Computed values

We ran r2SCAN+rVV10 on Mg-Si co-doped h-BN-like AlN (8.33% Mg, 8.33% Si of cation sites), constrained to be planar (clamped to the wurtzite phase's (0001) plane at -1% biaxial strain, one quasi-random Al40Mg4Si4N48 cell) and found that its mean Bader charge of Al is 2.53 e, its mean Bader charge of Mg is 1.69 e, its mean Bader charge of Si is 3.19 e and its mean Bader charge of N is -2.51 e.

We ran r2SCAN+rVV10 on polar orthorhombic Hf0.5Zr0.5O2 (space group Pca2_1) with 6.25% of the cations replaced by Al and 3.12% of the anions replaced by H (stress-free, one quasi-random Hf15Zr15Al2O62H2 cell) and found that its mean Bader charge of Al is 2.59 e, its mean Bader charge of Hf is 2.72 e, its mean Bader charge of Zr is 2.68 e, its mean Bader charge of O is -1.37 e and its mean Bader charge of H is -0.63 e.

We ran r2SCAN+rVV10 on (Al, Ta):HfO2, antipolar orthorhombic Pbca, Al/(all cations) = 6.25%, Ta/(all cations) = 6.25% (clamped to the polar phase's (001) plane at -2% biaxial strain, in its own lowest orientation, one quasi-random Hf28Al2Ta2O64 cell) and found that its mean Bader charge of Al is 2.60 e, its mean Bader charge of Hf is 2.73 e, its mean Bader charge of Ta is 3.04 e and its mean Bader charge of O is -1.37 e.

We ran r2SCAN+rVV10 on magnesium and zirconium co-doped zinc blende Al0.75Sc0.25N, 4.17 at.% Mg and 4.17 at.% Zr on the cation sublattice (stress-free, one quasi-random Al32Sc12Zr2Mg2N48 cell) and found that its mean Bader charge of Al is 2.48 e, its mean Bader charge of Sc is 1.86 e, its mean Bader charge of Mg is 1.69 e, its mean Bader charge of Zr is 2.27 e and its mean Bader charge of N is -2.29 e.